ScTi3As2 in I4mm, neutral As-on-Ti antisite (5-fold site), 30-atom cell, from the pure elements by r2SCAN → formation enthalpy 2.65 eV
trigonal Hf$_{6}$CN$_{2}$ in P$\bar{3}$1m, no. 162, point defect Va$_{\mathrm{N}}$[0], 27-atom cell, from the pure elements by r2SCAN (remark: doubtful) → formation enthalpy 4.49 eV